Calculated properties

trigonal InPmPbBr₆ (P3̄1c, no. 163) / r2SCAN+rVV10 / principal component of the electric field gradient at the lead site 2.57 ×10²¹ V/m² / EFG asymmetry parameter η at the Pb site 0.00 / principal component of the electric field gradient at the indium site 0.94 ×10²¹ V/m² / EFG asymmetry parameter η at the In site 0.00 / magnitude of e²qQ/h at the In site 17.5 MHz / highest In NQR frequency 2.92 MHz
monoclinic RbNbAs₂O₈ (C2/m, no. 12) / r²SCAN / principal component of the electric field gradient at the rubidium site -3.60 ×10²¹ V/m² / EFG asymmetry parameter η at the Rb site 0.57 / magnitude of e²qQ/h at the Rb site 11.6 MHz / highest Rb NQR frequency 6.12 MHz / principal component of the electric field gradient at the niobium site 3.44 ×10²¹ V/m² / EFG asymmetry parameter η at the Nb site 0.91